[r²SCAN+rVV10] hydroxylated anatase-phase TiO2 (001), terminal OH site density 4.7 per nm², reaction O-H* + MgCp2 → O-Mg(C5H5)* + CpH (first ligand exchange), in-plane supercell area 1.28 nm²: zero-point correction to the reaction energy (from the separated reactants to the separated products) = -0.04 eV
[r²SCAN+rVV10] clean GaN(000-1)-2×2 with Ga adatoms, reaction Zn(C2H5)2(g) → ZnC2H5* + C2H5* (dissociative adsorption; ZnC2H5 goes to the N rest atom and C2H5 to the Ga adatom) at an adatom and the nearest rest atom (bare Ga and bare N), 1.05 nm² cell: zero-point correction to the reaction energy (from the separated reactants to the product) = 0.04 eV